Computed values

At the RPBE//rev-vdW-DF2 level, the reaction Si2H6* → SiH3SiH2* + H* on Mo(110) precovered with 7.1 F per nm² (1.12 nm² cell) (remark: the layer rearranges into a higher form than its reference, and a lower one may exist; an adsorbate has partly split; the barrier may be far too high, as the path may not begin at the reactant's lowest pose) shows a reverse barrier referenced to the products adsorbed separately of 1.61 eV.